DFT results

When TlLaTe4 (space group P4/nbm) is calculated with r2SCAN+rVV10, the net magnetization is 0.00 μB per atom.